Q: What does r2SCAN meta-GGA give for NiInSn3 [C2/m]?
A: The Sn 5s PDOS per atom integrated over occupied states is 1.6, the band center ε_5s − E$_{F}$ of occupied Sn states is -6.97 eV, the Sn 5p PDOS per atom integrated over occupied states is 2.5 and the band center ε_5p − E$_{F}$ of occupied Sn states is -3.47 eV.

Task: estimate the r²SCAN+rVV10 result for CsRb$_{2}$InP$_{2}$ [Ibam, No. 72].
Answer: Cs 5p PDOS per atom integrated over occupied states 5.9, occupied Cs 5p band center relative to the valence band maximum -9.58 eV, Rb 4p PDOS per atom integrated over occupied states 6.0, occupied Rb 4p band center relative to the valence band maximum -12.05 eV, In 5s PDOS per atom integrated over occupied states 1.1 and occupied In 5s band center relative to the valence band maximum -5.32 eV

Task: estimate the r²SCAN+rVV10 result for C$_{10}$H$_{10}$BiN$_{11}$ [Cmc2$_{1}$, No. 36].
Answer: Bi 6s PDOS per atom integrated over occupied states 1.9, occupied Bi 6s band center relative to the valence band maximum -9.00 eV, Bi 6p PDOS per atom integrated over occupied states 1.6, occupied Bi 6p band center relative to the valence band maximum -4.57 eV, C 2p PDOS per atom integrated over occupied states 2.9 and occupied C 2p band center relative to the valence band maximum -5.22 eV

Q: What does r²SCAN+U give for K$_{4}$ScNp$_{3}$O$_{12}$ [C2/m, No. 12]?
A: The K 3p PDOS per atom integrated over occupied states is 6.0, the occupied K 3p band center relative to the valence band maximum is -12.55 eV, the Sc 3d PDOS per atom integrated over occupied states is 1.1, the occupied Sc 3d band center relative to the valence band maximum is -3.10 eV, the Np 6d PDOS per atom integrated over occupied states is 1.6 and the occupied Np 6d band center relative to the valence band maximum is -3.94 eV.

Q: What does r2SCAN meta-GGA give for SrPt$_{2}$O$_{4}$ [P-1, No. 2]?
A: The Pt 5d PDOS per atom integrated over occupied states is 8.0, the band center ε_5d − E$_{F}$ of occupied Pt states is -3.39 eV, the O 2p PDOS per atom integrated over occupied states is 5.0 and the band center ε_2p − E$_{F}$ of occupied O states is -4.06 eV.

Q: What does r2SCAN meta-GGA give for Nb$_{14}$RhGa [Cmmm, No. 65]?
A: The Ga 4p PDOS per atom integrated over occupied states is 2.4 and the band center ε_4p − E$_{F}$ of occupied Ga states is -2.82 eV.

Task: estimate the r²SCAN+rVV10 result for Rb$_{5}$PtAs$_{2}$ [P6$_{3}$/mmc, No. 194].
Answer: As 4p PDOS per atom integrated over occupied states 4.4 and band center ε_4p − E$_{F}$ of occupied As states -1.72 eV

Task: estimate the r2SCAN meta-GGA result for Ni12GaGe3 [P4/mmm].
Answer: Ni 3d PDOS per atom integrated over occupied states 8.9, band center ε_3d − E$_{F}$ of occupied Ni states -2.01 eV, Ga 4s PDOS per atom integrated over occupied states 1.3, band center ε_4s − E$_{F}$ of occupied Ga states -7.42 eV, Ga 4p PDOS per atom integrated over occupied states 2.5 and band center ε_4p − E$_{F}$ of occupied Ga states -4.38 eV